cubic perovskite AgTaO3, in the KTaO3 lattice | GGA-PBEsol | mean NN distance 2.160 Å | average of the 12 shortest interatomic distances from the Ag site 2.821 Å
LaLuSc2Se6 [P3m1], -4.5% uniaxial strain along [1-100] | GGA-PBEsol | mean atomic volume 25.0 A^3/atom
COTe [R3m], at 2 GPa | PBEsol+D3 | theoretical minimum direct energy gap 2.405 eV
VMnCo4Ga2 [R-3m] | GGA-PBEsol | net magnetic moment μ 0.74 Bohr magnetons per atom
rhombohedral BaNiCu2 [R3m] | HSE (remark: doubtful: it includes the strain energy of another functional's geometry) | ΔEf 0.01 eV atom⁻¹
orthorhombic OsIn2 [Fddd] | r²SCAN | incompressibility 148 GPa
trigonal SnPb3STe3 [P3m1] | GGA-PBEsol | mean atomic volume 38.8 A^3/atom
monoclinic CoCu11 [C2/m], biaxially strained by +4.5% in the (010) plane | SevenNet-0 (machine-learned potential) | mean atomic volume 12.4 A^3/atom